First-principles data

orthorhombic ZrTi5AlAs2 (space group Amm2) was studied in hybrid DFT (HSE06), where its calculated band gap equals 0.00 eV.
HgIn4P4Te (space group R3m) was studied in DFT (PBEsol), where its E_f equals -0.17 eV/atom.